SrSiB₂O₆ (R3̄)
functional: r²SCAN
dNN(B–O): 1.37 Å
dNN(Si–O): 1.79 Å
dNN(Sr–O): 2.54 Å

C₄H₆CdClN₂O₄P (P1̄)
functional: r2SCAN+rVV10
dNN(O–H): 0.98 Å
dNN(C–H): 1.08 Å
dNN(C–N): 1.33 Å
dNN(P–O): 1.51 Å
dNN(Cd–O): 2.29 Å
dNN(H–Cl): 2.59 Å

Ca2IrB10 (Pbam)
functional: r²SCAN
distance between nearest boron atoms: 1.67 Å
dNN(Ir–B): 2.21 Å
dNN(Ca–B): 2.94 Å

Fe3Cr2Sn(PO4)6 (P1)
functional: r2SCAN+U
dNN(P–O): 1.51 Å
dNN(Fe–O): 1.91 Å
dNN(Sn–O): 1.97 Å
dNN(Cr–O): 2.05 Å

copper selenate (C2/c)
functional: r²SCAN
dNN(Se–O): 1.65 Å
dNN(Cu–O): 1.93 Å

Y-Ni-Au-Ga compound Y₂Ni₃AuGa₄ (P4̄m2)
functional: r²SCAN
dNN(Ni–Ga): 2.31 Å
dNN(Au–Ga): 2.52 Å
dNN(Y–Ni): 3.07 Å

Sc-Ag-Zn compound Sc₁₁Ag₄Zn₉ (Cmmm)
functional: r²SCAN
dNN(Ag–Zn): 2.65 Å
dNN(Sc–Ag): 2.84 Å
dNN(Sc–Zn): 2.88 Å

CeOS (P4/nmm)
functional: r²SCAN
dNN(Ce–O): 2.33 Å
dNN(Ce–S): 2.94 Å

Cu2Au4ZnIn (R-3m)
functional: r²SCAN
dNN(Au–Zn): 2.61 Å
dNN(Cu–Au): 2.69 Å
dNN(Au–In): 2.80 Å

potassium cerium scandium sulfide (K₃Ce₂ScS₆) (C2/m)
functional: r2SCAN+rVV10
dNN(Sc–S): 2.66 Å
dNN(Ce–S): 2.85 Å
dNN(K–S): 3.14 Å

Li2CrTi2S6 (C2/m)
functional: r²SCAN
dNN(Cr–S): 2.42 Å
dNN(Ti–S): 2.42 Å
dNN(Li–S): 2.57 Å

Rb3NaAu2P2 (Pm)
functional: r2SCAN+rVV10
dNN(Au–P): 2.40 Å
dNN(Na–P): 3.04 Å
dNN(Rb–P): 3.31 Å
dNN(Rb–Na): 3.43 Å

Y-Sc-Ga compound Y₂ScGa₉ (P4/mmm)
functional: r²SCAN
distance between nearest gallium atoms: 2.89 Å
dNN(Sc–Ga): 2.89 Å
dNN(Y–Ga): 2.97 Å

actinium palladium phosphide (AcPdP) (P6̄m2)
functional: r²SCAN
dNN(Pd–P): 2.51 Å
dNN(Ac–Pd): 3.27 Å

CrSrAtO₆ (P312)
functional: r²SCAN
dNN(Cr–O): 1.92 Å
dNN(At–O): 2.07 Å
dNN(Sr–O): 2.54 Å

manganese zirconium selenide (MnZr₃Se₆) (R3̄)
functional: r²SCAN
dNN(Mn–Se): 2.67 Å
dNN(Zr–Se): 2.71 Å